cubic diamond (carbon), W_C, charge +1, spin 1/2, about D2d symmetry, nucleus: C with 3 C at 1.50 to 1.52 Å and 1 W at 1.86 Å, 1.86 Å from the atom with the most spin, mean of 4 alike
functional: HSE06
isotropic HFCC for ¹³C: -14.7 MHz
axial component b of the carbon-13 hyperfine tensor (A∥ = a + 2b): -0.68 MHz
spin density integrated over the atom's Voronoi cell: 0.019 electrons
l = 0 projected spin population in the atom's PAW sphere: -0.002 electrons
PAW-sphere p spin population of the atom: -0.013 electrons

4H-silicon carbide (P63mc), (Al_Si–Al_Si) defect complex, 4H polytype, charge 0, spin 1, on the quasi-cubic site of Si and the quasi-cubic site of Si, about Cs symmetry, nucleus: C with 3 Si at 1.85 to 1.86 Å and 1 Al at 2.00 Å, 3.15 Å from the atom with the most spin, mean of 2 alike
functional: PBEsol on HSE06 geometries
remark: the ground state is unsure; probably depends on the cell's size
isotropic HFCC for ¹³C: 4.18 MHz
axial component b of the carbon-13 hyperfine tensor (A∥ = a + 2b): 4.19 MHz
spin density integrated over the atom's Voronoi cell: 0.110 electrons